Simulation summary

Pd<sub>3</sub>Au in I4/mmm, neutral antisite Au on the Pd sublattice (site 1 of 2), 32-atom cell, Au-rich growth conditions by DFT (PBEsol) → E<sub>form</sub> -0.19 eV
Hf<sub>3</sub>TaS<sub>4</sub>Se<sub>4</sub> in Cm, neutral antisite Se on the S sublattice (site 2 of 4), vs. pure elements, 24 atoms/cell by SCAN+rVV10 (remark: doubtful: it includes the strain energy of another functional's geometry) → E<sub>form</sub> 0.59 eV
Sr<sub>8</sub>AuAs<sub>5</sub> in I-4, neutral As self-interstitial, vs. pure elements, 28 atoms/cell by TM (remark: doubtful: it includes the strain energy of another functional's geometry) → E<sub>form</sub> -0.11 eV
CsPdTe in C2/m, neutral Pd-site vacancy, vs. pure elements, 36 atoms/cell by r2SCAN+SOC (remark: doubtful: it includes the strain energy of another functional's geometry) → E<sub>form</sub> 0.50 eV
La<sub>2</sub>Ir<sub>4</sub>AlSn<sub>3</sub> in P-4m2, neutral antisite Al on the Ir sublattice (site 3 of 3), vs. pure elements, 30 atoms/cell by hybrid DFT (HSE06) (remark: doubtful: it includes the strain energy of another functional's geometry) → E<sub>form</sub> 0.64 eV
V<sub>6</sub>PtIn in Pm-3, neutral antisite Pt on the In sublattice, vs. pure elements, 32 atoms/cell by DFT (PBEsol) → E<sub>form</sub> -2.29 eV
Pt<sub>3</sub>Cu<sub>2</sub>Al<sub>10</sub> in C2/m, neutral Cu-site vacancy, vs. pure elements, 45 atoms/cell by PET-OMAD-S (machine-learned potential) → E<sub>form</sub> 1.49 eV
VNi<sub>5</sub> in Cmmm, neutral Ni-site vacancy (site 2 of 3), 36-atom cell, Ni-rich growth conditions by DFT (PBEsol) → E<sub>form</sub> 1.84 eV
ordered Mg<sub>0.5</sub>Zn<sub>0.5</sub>Sc in P4/mmm, neutral antisite Sc on the Mg sublattice, vs. pure elements, 32 atoms/cell by DFT (r2SCAN) → E<sub>form</sub> 0.67 eV
In3Ga2Al2Sb7 in Cm, neutral Ga-on-Sb antisite (site 4 of 7), 42-atom cell, from the pure elements by DFT (PBEsol) (remark: doubtful) → E<sub>form</sub> 1.51 eV
In2Ga3Sb5 in I-4m2, neutral Ga vacancy (site 2 of 2), 30-atom cell, from the pure elements by r2SCAN+D3(BJ)-ATM+SOC (remark: doubtful: it includes the strain energy of another functional's geometry) → E<sub>form</sub> 2.67 eV
CaLa<sub>3</sub>Fe<sub>4</sub>O<sub>12</sub> in Pm, neutral O-site vacancy (site 7 of 8), vs. pure elements, 40 atoms/cell by hybrid DFT (HSE06) (remark: doubtful: it includes the strain energy of another functional's geometry) → E<sub>form</sub> 1.73 eV
ScPd<sub>5</sub>In<sub>2</sub> in I4/mmm, neutral antisite In on the Sc sublattice, vs. pure elements, 32 atoms/cell by DFT (r2SCAN) → E<sub>form</sub> 1.46 eV
Zr<sub>3</sub>Ni<sub>4</sub>Sb<sub>2</sub>As<sub>2</sub> in Fmm2, neutral antisite Ni on the Zr sublattice (10-fold site), vs. pure elements, 33 atoms/cell by DFT (r2SCAN) → E<sub>form</sub> 3.93 eV
NbCr4Ga in F-43m, neutral Nb vacancy, 24-atom cell, from the pure elements by MACE-MPA-0 (machine-learned potential) → E<sub>form</sub> 3.87 eV
SrCaMo<sub>2</sub>O<sub>8</sub> in I-4m2, neutral Mo-site vacancy (site 2 of 2), vs. pure elements, 36 atoms/cell by DFT (PBEsol) → E<sub>form</sub> 16.23 eV